Task: estimate the PET-OMat-S (machine-learned potential) result for alpha-Ti [P6_3/mmc, No. 194] (+6.75% shear deformation between [0001] and [11-20]).
Answer: energy relative to the unstrained structure 10.25 meV per atom and stress in shear 2.670 GPa

Q: What does DFT (r2SCAN) give for BeCdHgTe3 [Cm]?
A: The computed band gap is 1.1 eV.

Task: estimate the DFT (LDA) result for TiNbC2 [P4/mmm, No. 123].
Answer: near-Fermi-level density of states (DOS, window half-width ≈ 0.2 eV) 0.315 states/eV per atom and average band velocity magnitude at EF 6.457 10⁵ m/s

Task: estimate the PET-OMAD-S (machine-learned potential) result for TiTa2SiC4 [R3m, No. 160].
Answer: formation energy -0.4 eV per atom

Task: estimate the rMS-RPBEl result for YMn2SnSi [I4mm, No. 107] (remark: not the ground state).
Answer: magnetic moment per atom 0.9 μ_B/atom

Task: estimate the DFT-PBEsol result for LiAg4Zn4 [I4/mmm].
Answer: near-Fermi-level density of states (DOS, window half-width ≈ 0.2 eV) 0.255 states/eV per atom, Voigt–Reuss–Hill shear modulus 27.57 GPa, modulus of elasticity (Hill average) 75.54 GPa, elastic stiffness c11 151.4 GPa, elastic stiffness c12 44.04 GPa and elastic stiffness c13 89.84 GPa

Task: estimate the DFT (r2SCAN) result for CsTaAs2O8 [C2/m] (-0.5% biaxial strain in the (010) plane) (remark: doubtful).
Answer: hole effective mass mh* harmonically averaged over directions 4.224 m_0

Task: estimate the hybrid DFT (HSE06) result for Be3ZnTe3S [R3m, No. 160].
Answer: cell volume per atom 22 A^3/atom

Task: estimate the RS-DDH result for KNiO6I [P312, No. 149] (uniaxial strain ε = +1.2% along [0001]).
Answer: computed direct gap Eg,dir 3.608 eV and median of the energy distribution of optical transitions 6.945 eV

Task: estimate the DFT-PBEsol result for CoInNi4 [Pm, No. 6].
Answer: formation energy 0.1 eV per atom

Task: estimate the DFT-PBEsol result for ZrFe2In [P4/mmm, No. 123].
Answer: cell volume per atom 15 A^3/atom

Task: estimate the DFT-PBEsol result for SrEuPd2As2 [Imm2, No. 44].
Answer: magnetic moment per atom 1.1 μ_B/atom

Q: What does PBEsol+DMFT give for CrTe2 [C2/m, No. 12]?
A: The largest paramagnetic-state d-shell local moment at long times is 3.052 μB and the maximum instantaneous local moment of a d shell is 3.333 μB.

Q: What does DFT (LDA) give for Tl2SeCl4Br2 [I4/mmm] (+1.5% biaxial strain in the (001) plane)?
A: The effective mass of electrons is 0.55 m_0.

Q: What does DFT (r2SCAN) give for GeZrO3 [R3m, No. 160]?
A: The computed band gap is 3.9 eV.

Q: What does DFT-PBEsol give for SnGe5 [Cm, No. 8] (1 GPa)?
A: The cell volume per atom is 24 A^3/atom.

Q: What does PET-OMat-S (machine-learned potential) give for Hf2Co2Zn [P4/mbm, No. 127]?
A: The compression modulus is 125 GPa.

Q: What does r2SCAN+rVV10 give for Mg4Zn3CdSe8 [C2, No. 5]?
A: The computed direct gap Eg,dir is 2.348 eV.

Task: estimate the evGW@r2SCAN result for KrF3 [P2_1/c, No. 14].
Answer: computed band gap 8.1 eV

Q: What does r2SCAN+D3(BJ) give for CuClI [P-1, No. 2]?
A: The longest Cl–X distance (X = first-shell neighbor) is 2.310 Å.

Task: estimate the DD-RSH-CAM result for rhombohedral KNbO3.
Answer: computed band gap 5.0 eV

Task: estimate the DFT (LDA) result for GeSi5 [P3m1, No. 156] (lattice parameters set to SnSi5 values).
Answer: computed direct gap Eg,dir 0.529 eV

Task: estimate the MACE-MPA-0 (machine-learned potential) result for Ca3YNP2 [Immm, No. 71].
Answer: compression modulus 64 GPa

Q: What does DFT (r2SCAN) give for V2NbCo3 [P4/mmm] (remark: doubtful: it relaxed to a cell whose proportions differ from the given one's by over 8%)?
A: The formation energy is -0.1 eV per atom.

Task: estimate the PET-MAD-S 1.6 (machine-learned potential) result for Cs2HfClBr5 [I4mm, No. 107].
Answer: Voigt–Reuss–Hill shear modulus 6.17 GPa, modulus of elasticity (Hill average) 15.71 GPa, elastic stiffness c11 21.49 GPa, elastic stiffness c12 4.90 GPa, elastic stiffness c13 8.22 GPa and elastic stiffness c33 18.32 GPa

Q: What does DFT (r2SCAN) give for MgLi5Mn3Ni3 [Imm2]?
A: The magnetic moment per atom is 1.1 μ_B/atom.

Task: estimate the DFT (r2SCAN) result for Co2Pt3 [R-3m, No. 166].
Answer: computed band gap 0.0 eV

Task: estimate the PET-OMAD-S (machine-learned potential) result for NiSbSn [R-3m, No. 166] (-0.5% isotropic strain within the (0001) plane).
Answer: cell volume per atom 21 A^3/atom

Task: estimate the SG4 result for Ga3BP2Sb2 [Cm, No. 8] (+1.5% shear deformation between [100] and [010]).
Answer: near-Fermi-level density of states (DOS, window half-width ≈ 0.2 eV) 0.068 states/eV per atom

Q: What does hybrid DFT (HSE06) give for SrMnSn3 [Pm-3m, No. 221] (remark: not the ground state)?
A: The near-Fermi-level density of states (DOS, window half-width ≈ 0.4 eV) is 0.618 states/eV per atom and the maximum local spin moment is 3.936 μB.

Task: estimate the rev-vdW-DF2 result for In2AlGa3Se6 [P-1, No. 2] (ordering with P-1 symmetry, 20% of pairs unlike).
Answer: energy per atom referenced to the Cm atomic arrangement 7.174 meV per atom

Task: estimate the SevenNet-0 (machine-learned potential) result for Hf4MgN2Se [P-6m2, No. 187].
Answer: elastic stiffness c44 36.40 GPa, Poisson's ratio (Voigt–Reuss–Hill average) 0.335, longitudinal wave velocity of the polycrystalline aggregate 4.045 km s⁻¹, transverse acoustic velocity vT in polycrystalline form 2.013 km s⁻¹ and θD from elastic constants 264.4 K